First-principles data

With HSE06+D3, we obtain for ZrGa2F6 (P-3m1, trigonal) a maximum phonon frequency ω_max at Γ (HSE06, no NAC) of 612 1/cm, a dS/dΩ of the strongest Raman line with ω > 50 cm⁻¹ (HSE06) of 2852.3 10⁻⁹ per cm and steradian, an area of the most intense Raman band as a percentage of the total spectral area (HSE06) of 93 %, a HSE06 differential Raman cross section per unit volume summed over all non-LO lines above 50 cm⁻¹ of 3069.4 10⁻⁹ per cm and steradian and a wavenumber of the most intense Raman band calculated with HSE06 of 90 1/cm.

With HSE06 hybrid DFT, we obtain for Zn3MnS4 (I-42m) a calculated Eg^dir of 3.32 eV.

With r2SCAN+rVV10, we obtain for a (100) slab of K3AsSe3 (P213, cubic) a specific surface energy of 0.3 J/m².

With r2SCAN with the coupling to phonons, we obtain for Heusler Pd2MgSb an electronic specific heat coefficient γ calculated with r2SCAN of 5.08 mJ/(mol K²).

Calculations on Bi2Sr2O2S3 (C2/m, monoclinic) with HSE06 hybrid DFT yield a heat of formation of -1.6 eV per atom.

With r2SCAN meta-GGA, we obtain for cubic CdO2 (Pa-3) an average volume per atom of 12 Å³ per atom.

With r2SCAN meta-GGA, we obtain for GaPt3Sc4 (R-3m, rhombohedral) a heat of formation of -1.1 eV per atom.

With HSE06 hybrid DFT, we obtain for tetralithium diphosphate (P-1, triclinic) an optical dielectric constant of 2.27, a lowest zone-center optical phonon frequency of 99 1/cm and a maximum zone-center phonon frequency with LO-TO splitting of 1271 1/cm.

With HSE06+D3, we obtain for Pb2Sb2Te5 (P-3m1, trigonal) an average volume per atom of 31 Å³ per atom.

With HSE06 hybrid DFT, we obtain for UCaSr2O6 (P21/c, monoclinic) a calculated band-gap energy of 4.1 eV.

Calculations on BiSc3Te2 (Cmcm) with r2SCAN+rVV10, harmonic yield a r2SCAN frequency of the lowest optical mode at Γ (negative values denote imaginary frequencies) of 77 1/cm, a maximum Γ-point phonon frequency ω_max (r²SCAN, no non-analytic term correction) of 235 1/cm, a lowest cell-doubling phonon frequency (r2SCAN, negative if imaginary) of 52 1/cm, a largest-magnitude imaginary frequency in the r2SCAN phonon spectrum (shown as negative, 0 if none) of 0 1/cm, an ω_max (r2SCAN) of 238 1/cm and an avg. phonon freq. (DFT, r2SCAN) of 142 1/cm.

With r2SCAN+rVV10, we obtain for AgBiTe2 (R-3m) a magnetic moment of 0.0 μB per atom.